First-principles data

1. Nb1 Pt3 in Pmmn: r2SCAN+SOC density of states within about 0.4 eV of the Fermi level 0.561 states/eV per atom
2. Al4 Co1 Ni1 Ru2 in P4/mmm: DFT-PBEsol density of states within about 0.4 eV of the Fermi level 0.317 states/eV per atom
3. Mo1 N3 Ta2 in P-62m, neutral antisite Ta on the Mo sublattice, 36-atom cell: DFT-HSE06 (remark: doubtful: the cells may differ in a second way, such as a distortion that only some of them made, so their differences needn't come from the stated change) density of states within about 0.4 eV of the Fermi level 0.206 states/eV per atom
4. Cu4 In1 Tb1 in F-43m: DFT-PBEsol density of states within about 0.4 eV of the Fermi level 1.130 states/eV per atom, spin polarisation near the Fermi level -85.03 %, largest spin moment on one atom 5.876 μB
5. Pt4 Se10 Sn1 in P-3m1: GFN1-xTB (tight binding) density of states within about 0.4 eV of the Fermi level 0.454 states/eV per atom
6. As1 Sb1 Se2 Y4 in P2/m, neutral antisite As on the Se sublattice (site 1 of 2), 32-atom cell: HSE12 density of states within about 0.4 eV of the Fermi level 0.258 states/eV per atom
7. Nb1 O1 in Pm-3m, Ba atom occupying a Nb lattice site, 1 in 12: DFT-r2SCAN density of states within about 0.4 eV of the Fermi level 0.315 states/eV per atom
8. NaRhF6 in Fm-3m, O substituting for F, 4.17% O: DFT-r2SCAN (remark: doubtful: the average over energy may be far from the value at the Fermi level itself, and can even change the other way) density of states within about 0.4 eV of the Fermi level 0.370 states/eV per atom
9. Ba1 Ni3 Zn2 in P6/mmm: HISS density of states within about 0.4 eV of the Fermi level 0.286 states/eV per atom
10. Ca2 Pt3 Si4 Ta1 in C222, Ni atom occupying a Pt lattice site (4-fold site), 1 in 9: DFT-HSE06 density of states within about 0.4 eV of the Fermi level 0.313 states/eV per atom
11. Hf1 N6 Ti1 Zr4 in P4mm, Se atom occupying a N lattice site (site 6 of 6), 1 in 24: r2SCAN+SOC density of states within about 0.4 eV of the Fermi level 0.357 states/eV per atom
12. Sb4 V5 in I4/m, W atom occupying a vanadium lattice site (12-fold site), 1 in 15: r2SCAN+SOC density of states within about 0.4 eV of the Fermi level 0.669 states/eV per atom